Within DFT-r2SCAN, Y₃Ni₇Al₂ in R-3m, #166 is found to have a width of hyperbolic range of 0.00 eV and a mean interband ε2 from 800 to 2500 nm of 46.

Within r2SCAN+rVV10, TlBr₂F in C2/m, #12 (remark: elastically unstable) is found to have an elastic constant (C46) of -2.0 GPa.